When a-Se0.706Sb0.16Te0.134 is calculated with r²SCAN+D3 (remark: a learned potential made the glass; the network and its density may be an artifact of the potential), the formation energy is -0.014 eV/atom.
When the As vacancy (V(As)) in SrZn2(AsO4)2 (space group P2_1/c) (Wyckoff position 4e (0.45, 0.7, 0.06), at the chemical potential limit most favorable to the defect) is calculated with r²SCAN with HSE06 band edges, the formation energy with Fermi level at valence band top (charge +3) is 1.62 eV.
When FeNi (space group P6_3/mmc) is calculated with r²SCAN with spin–orbit coupling, the magnetic anisotropy constant is -0.34 MJ/m³ and the magnetic anisotropy energy is -0.023 meV per magnetic atom. In the lab, FeNi (L1_0, P4/mmm) shows a magnetic anisotropy constant of 1.3 MJ/m³ (uniaxial Ku, partially ordered, order parameter 0.4).
We ran r2SCAN on Sc3AuSi3 (space group C2/m) and found that its field gradient Vzz (Au) is 15.6 ×10²¹ V/m², its field gradient's asymmetry (Au) is 0.26, its quadrupole coupling size (Au) is 206 MHz and its highest NQR line (Au) is 104 MHz.
We ran r²SCAN+rVV10 on AuAmBr6 (space group C2/m) and found that its electrons per atom (filled shells, Au 5d) is 9.2, its band centre from the valence band top (filled shells, Au 5d) is -4.44 eV, its electrons per atom (filled shells, Am 6d) is 1.9, its electrons per atom (filled shells, Am 5f) is 6.3, its band centre from the valence band top (filled shells, Am 5f) is -0.73 eV and its electrons per atom (filled shells, Br 4p) is 5.2.
We ran r²SCAN shifted to the HSE06 gap on SrBi2OsO8 (space group Cmmm) and found that its direct absorption at 589 nm is 23 per μm.
When TaCoIrCu (space group F-43m) is calculated with r2SCAN, the mean spins by Hirshfeld partitioning (Co) is 1.30 μB.
We ran r²SCAN+rVV10 shifted to the HSE06 gap on Ag3SbSe4 (space group Pmn2_1) and found that its onset of direct absorption at 10 per μm is 1.66 eV.